Calculated properties

Task: estimate the SevenNet-0 (machine-learned potential) result for neutral As<sub>P</sub> (site 3 of 3) in Al7 As4 P3 in P1, triclinic (28-atom supercell, elemental reference states).
Answer: energy of formation 0.3 eV

Task: estimate the mBEEF result for neutral V<sub>Ge</sub> (site 3 of 8) in ordered Sn<sub>0.25</sub>Si<sub>0.25</sub>Ge<sub>0.5</sub> in P1, triclinic (32-atom supercell, elemental reference states) (remark: doubtful: it includes the strain energy of another functional's geometry).
Answer: energy of formation 2.3 eV

Q: What does DFT-PBEsol give for neutral V<sub>Sr</sub> (site 2 of 3) in ordered Sr<sub>4.5</sub>Ca<sub>0.5</sub>Si<sub>3</sub> in C2/m, monoclinic (32-atom supercell, elemental reference states)?
A: The energy of formation is 2.2 eV.

Task: estimate the PET-OMat-S (machine-learned potential) result for neutral V<sub>Ga</sub> in Ga1 Ni1 Ru2 Sc4 in R-3m, rhombohedral (32-atom supercell, elemental reference states).
Answer: energy of formation 1.4 eV

Task: estimate the DFT (LDA) result for a neutral B interstitial in Ta3Ru4Cu in Pmmm (32-atom cell, from the pure elements) (remark: doubtful: it includes the strain energy of another functional's geometry).
Answer: energy of formation 0.1 eV

Q: What does DFT-r2SCAN give for neutral F<sub>i</sub> in elpasolite-type K<sub>2</sub>LiFeF<sub>6</sub> in Fm-3m, cubic (30-atom supercell, elemental reference states) (remark: doubtful)?
A: The energy of formation is 1.3 eV.

Q: What does SOGGA11 give for neutral Sb<sub>Cu</sub> in Cu1 Ni8 Sb1 Sn2 in Cm, monoclinic (48-atom supercell, elemental reference states) (remark: doubtful: it includes the strain energy of another functional's geometry)?
A: The energy of formation is 2.2 eV.

Task: estimate the MACE-MPA-0 (machine-learned potential) result for a neutral Pb-on-Hg antisite in PbSn2HgTe4 in P2/m (32-atom cell, from the pure elements).
Answer: energy of formation -0.8 eV

Task: estimate the DFT-PBEsol result for a neutral Ba-on-Nb antisite in Ba3Nb4O12 in Im-3m (38-atom cell, from the pure elements).
Answer: energy of formation 0.9 eV

Task: estimate the rVV10 result for neutral S<sub>Se</sub> (site 7 of 7) in ordered InSe<sub>0.875</sub>S<sub>0.125</sub> in P3m1, trigonal (48-atom supercell, elemental reference states).
Answer: energy of formation -0.3 eV

Q: What does r²SCAN+D3(BJ)-ATM give for neutral Cu<sub>i</sub> in Au1 La1 S2 in Pbcm, orthorhombic (32-atom supercell, elemental reference states)?
A: The energy of formation is 1.6 eV.

Q: What does DFT-r2SCAN give for neutral V<sub>Si</sub> (site 2 of 6) in ordered Sn<sub>0.3</sub>Ge<sub>0.1</sub>Si<sub>0.6</sub> in Cm, monoclinic (30-atom supercell, elemental reference states) (remark: doubtful: a label or description may not fit the structure that was computed)?
A: The energy of formation is 1.7 eV.

Task: estimate the r²SCAN+rVV10 result for neutral V<sub>Ni</sub> in Co1 Fe2 Ni1 in Cm, monoclinic (36-atom supercell, elemental reference states) (remark: doubtful: it includes the strain energy of another functional's geometry).
Answer: energy of formation 1.8 eV

Q: What does DFT (LDA) give for neutral V<sub>Zr</sub> (next to 11 Zr) in Y1 Zr11 in P6/mmm, hexagonal (36-site supercell, μ_Zr at the Zr-rich limit) (remark: doubtful: it includes the strain energy of another functional's geometry)?
A: The energy of formation is 1.7 eV.

Task: estimate the SCAN result for neutral S<sub>i</sub> in Cd6 S5 Se1 in Cm, monoclinic (24-atom supercell, elemental reference states) (remark: doubtful: it includes the strain energy of another functional's geometry).
Answer: energy of formation 1.4 eV

Q: What does r²SCAN+SOC give for a neutral Pd-on-La antisite (next to 12 Si) in La2PdSi3 in P6/mmm (24-atom cell, from the pure elements)?
A: The energy of formation is 3.6 eV.

Q: What does DFT-HSE06 give for a neutral As vacancy (site 2 of 7) in In7GaPAs7 in P1 (32-atom cell, from the pure elements) (remark: doubtful: it includes the strain energy of another functional's geometry)?
A: The energy of formation is 2.8 eV.

Q: What does DFT-PBEsol give for a neutral Hf vacancy (12-fold site) in Hf6GaBi2 in P-62m (27-atom cell, from the pure elements)?
A: The energy of formation is 1.9 eV.

Q: What does rev-vdW-DF2 give for neutral V<sub>Te</sub> (site 3 of 3) in ordered Mg<sub>0.25</sub>Hg<sub>0.75</sub>Te in Pmn2<sub>1</sub>, orthorhombic (32-atom supercell, elemental reference states) (remark: doubtful: it includes the strain energy of another functional's geometry)?
A: The energy of formation is 1.1 eV.

Q: What does DFT-r2SCAN give for a neutral Fe vacancy in YFe4Ni8 in C2/m (26-atom cell, from the pure elements)?
A: The energy of formation is 1.3 eV.

Q: What does DFT-HSE06 give for neutral V<sub>La</sub> in Cs1 La1 Te2 in R-3m, rhombohedral (28-atom supercell, elemental reference states) (remark: doubtful: it includes the strain energy of another functional's geometry)?
A: The energy of formation is 8.4 eV.

Task: estimate the DFT-HSE06 result for neutral V<sub>Te</sub> (next to 1 Cd and 3 Hg) in Cd2 Hg4 Se3 Te3 in Cm, monoclinic (36-atom supercell, elemental reference states) (remark: doubtful: it includes the strain energy of another functional's geometry).
Answer: energy of formation 1.7 eV

Q: What does DFT-r2SCAN give for a neutral Sr vacancy in SrAgVO4 in P21/m (28-atom cell, from the pure elements) (remark: doubtful: it includes the strain energy of another functional's geometry)?
A: The energy of formation is 8.6 eV.

Task: estimate the DFT-PBEsol result for neutral B<sub>P</sub> (site 1 of 6) in Al1 As2 B7 P6 in P3m1, trigonal (48-atom supercell, elemental reference states).
Answer: energy of formation 2.3 eV